Computed values

1. a-HfO2 with an OH site density of 6.7 sites/nm², HfCl4 adsorbed on a full inhibitor layer of pyrrole (bound by pyrrole + OH* → C4H4N* + H2O; 3.3 per nm²), less one molecule per cell,, cell footprint 1.19 nm², gas pressure set to 10 Pa: transition-state theory on rev-vdW-DF2//r2SCAN+rVV10 (remark: not checked against measurements; one patch of a glass that a learned potential made; with estimated vibrations) log10 of the equilibrium fractional coverage by the intact molecule at 250 °C, ignoring reactions 0.0